{"formula": "loss of neutral SiH₃O on electron ionization of gas-phase Zn(OSiH₃) to leave Zn⁺ and 2 free electrons", "xc": "B2GP-PLYP-D3(BJ)//ωB97X-D3(BJ)", "remark": "not checked against measurements", "thermochemical threshold at 0 K [eV]": 11.44}
{"formula": "electron-impact ion-pair formation from gas-phase RuBr(CO)₄ producing RuBr(CO)₃⁻ and CO⁺", "xc": "r2SCAN-D4//ωB97X-D3(BJ)", "remark": "not checked against measurements", "thermochemical threshold at 0 K [eV]": 12.16}
{"formula": "gas-phase ion-pair formation e⁻ + tBu → Me2C=CH2⁺ + H⁻ + e⁻", "case": "parent molecule: tert-butyl radical", "xc": "r2SCAN-D4//ωB97X-D3(BJ)", "remark": "not checked against measurements", "thermochemical threshold at 0 K [eV]": 9.80}
{"formula": "gas-phase ion-pair formation e⁻ + SiH3(NEtMe) → SiH2(NEtMe)⁺ + H⁻ + e⁻", "xc": "PBE0-D3(BJ)//ωB97X-D3(BJ)", "remark": "not checked against measurements", "thermochemical threshold at 0 K [eV]": 9.27}
{"formula": "gas-phase dissociative electron attachment e⁻ + AsMe2(NCO) → AsMe2 + NCO⁻", "xc": "PBE0-D3(BJ)//ωB97X-D3(BJ)", "remark": "not checked against measurements", "thermochemical threshold at 0 K [eV]": 0.07}
{"formula": "gas-phase dissociative electron attachment e⁻ + C2F5COF → C2F5 + FCO⁻ (much stretched)", "case": "parent molecule: pentafluoropropionyl fluoride", "xc": "PBE0-D3(BJ)//ωB97X-D3(BJ)", "remark": "not checked against measurements", "thermochemical threshold at 0 K [eV]": 1.47}
{"formula": "the gas-phase dissociative ionization e⁻ + IrOCl4 → IrCl4 + O⁺ + 2 e⁻", "xc": "PBE0-D3(BJ)//ωB97X-D3(BJ)", "remark": "not checked against measurements", "thermochemical threshold at 0 K [eV]": 16.75}
{"formula": "gas-phase DEA reaction SnH₂(OH)₂ + e⁻ → SnH(OH)₂ + H⁻", "xc": "B2GP-PLYP-D3(BJ)//ωB97X-D3(BJ)", "remark": "not checked against measurements", "thermochemical threshold at 0 K [eV]": 2.49}
{"formula": "reaction Co(OAc)(g) + e⁻ → Co(g) + OAc⁺(g, rearranged) + 2e⁻", "xc": "r2SCAN-D4//ωB97X-D3(BJ)", "remark": "not checked against measurements", "thermochemical threshold at 0 K [eV]": 11.55}
{"formula": "electron-impact ion-pair formation from gas-phase MnI(CO)₅ producing MnI(CO)₄⁻ and CO⁺", "xc": "PBE0-D3(BJ)//ωB97X-D3(BJ)", "remark": "not checked against measurements", "thermochemical threshold at 0 K [eV]": 12.76}
{"formula": "the gas-phase dissociative ionization e⁻ + SiH3(OtBu) → SiH2(OtBu)⁺ + H + 2 e⁻", "xc": "r2SCAN-D4//ωB97X-D3(BJ)", "remark": "not checked against measurements", "thermochemical threshold at 0 K [eV]": 10.49}
{"formula": "the gas-phase dissociative ionization e⁻ + SeOF4 → SeOF3 + F⁺ + 2 e⁻", "xc": "ωB97M-V//ωB97X-D3(BJ)", "remark": "not checked against measurements", "thermochemical threshold at 0 K [eV]": 20.44}
{"formula": "dissociative electron ionisation of an isolated MoOBr molecule giving neutral MoO, Br⁺ and 2 outgoing electrons", "xc": "B2GP-PLYP-D3(BJ)//ωB97X-D3(BJ)", "remark": "not checked against measurements", "thermochemical threshold at 0 K [eV]": 15.88}
{"formula": "the gas-phase ion-pair formation e⁻ + SnH3(NMe2) → SnH3⁻ + NMe2⁺ + e⁻", "xc": "PBE0-D3(BJ)//ωB97X-D3(BJ)", "remark": "not checked against measurements; a ground state's spin is unsure; the ion is taken intact, though it has a lower isomer", "thermochemical threshold at 0 K [eV]": 9.25}
{"formula": "capture of a free electron by vapor-phase WF(NH₂) with dissociation to WF⁻ + NH₂", "xc": "r2SCAN-D4//ωB97X-D3(BJ)", "remark": "not checked against measurements; a ground state's spin is unsure", "thermochemical threshold at 0 K [eV]": 3.04}
{"formula": "polar dissociation of gaseous SnCl₃(NC₄H₈) under electron impact (negative ion: SnCl₃⁻, positive ion: rearranged NC₄H₈⁺)", "case": "ligand: pyrrolidino", "xc": "ωB97M-V//ωB97X-D3(BJ)", "remark": "not checked against measurements", "thermochemical threshold at 0 K [eV]": 3.57}